Compound, Symmetry, Method, Remark, Formation energy [eV per atom]
SnSi2GeSe8, C2, r2SCAN, -, -0.44
Hg4Mg4SeSTe6, Cm, r2SCAN+rVV10, doubtful: it includes the strain energy of another functional's geometry, -0.61
VK2Cl3F, Immm, HSE06, not the ground state, -2.28
PtMo2Ti3, Cmmm, HSE06, doubtful: it includes the strain energy of another functional's geometry, -0.48
CoFe5MnGe, Pm, MACE-MPA-0 (machine-learned potential), -, -0.02
SbVO4, I4_1/a, HSE06, -, -1.82
Al4AgMgBa2, C2/m, r2SCAN+SOC, doubtful: it includes the strain energy of another functional's geometry, -0.17
trirutile V2WO6, -, r2SCAN, -, -2.54